Simulation summary

According to rev-vdW-DF2, an ordered monolayer of the carboxylic acid C11H5F17O2 (R-COOH → RCOO* + H*, R = 1H,1H,2H,2H-perfluorodecyl, H* on a surface anion) on unmodified ZrO₂(001) in the monoclinic phase (2.48 molecules per nm², 2 per cell) (remark: includes a rearrangement of the surface) has a number of gauche bonds in the tails of 0 per cell, a mean number of bonds to the surface of 2 per molecule and a mean bond length from the molecule's O to the surface's Zr of 2.21 Å.
At the rev-vdW-DF2 level, an ordered monolayer of the thiol C11H24OS (R-SH → RS* + ½ H2, R = 11-hydroxyundecyl) on (110) face of bare tantalum (4.35 molecules per nm², 1 per cell) shows a number of gauche bonds in the tails of 0 per cell, a mean number of bonds to the surface of 4 per molecule and a mean bond length from the molecule's S to the surface's Ta of 2.59 Å.
At the rev-vdW-DF2 level, an ordered monolayer of the alcohol C8H18O (R-OH → RO* + H*, R = octyl, H* on a surface anion) on pristine (110) surface of rutile TiO₂ (3.49 molecules per nm², 2 per cell) (remark: sensitive to the slab's thickness; protons moved, so the layer isn't quite the equation's product) shows a number of gauche bonds in the tails of 0 per cell, a mean number of bonds to the surface of 1 per molecule and a mean bond length from the molecule's O to the surface's Ti of 2.06 Å.
According to rev-vdW-DF2, an ordered monolayer of the alkene C8H7F9 (Si-H* + R-CH=CH2 → Si-CH2CH2R*, R = 1H,1H,2H,2H-perfluorohexyl) on Si(111), with one H on each top Si atom (3.13 molecules per nm², 2 per cell) has a number of gauche bonds in the tails of 0 per cell, a mean number of bonds to the surface of 1 per molecule and a mean bond length from the molecule's C to the surface's Si of 1.92 Å.
At the rev-vdW-DF2 level, an ordered monolayer of the alcohol C10H5F17O (R-OH → RO* + ½ H2, R = 1H,1H,2H,2H-perfluorodecyl) on (111) face of bare aluminum (3.63 molecules per nm², 1 per cell) shows a number of gauche bonds in the tails of 0 per cell, a mean number of bonds to the surface of 3 per molecule and a mean bond length from the molecule's O to the surface's Al of 2.07 Å.